Simulation summary

Calculations on a 2D sheet of CdBr2 (cadmium bromide) with SCAN yield an electron affinity (EA) of 3.75 eV.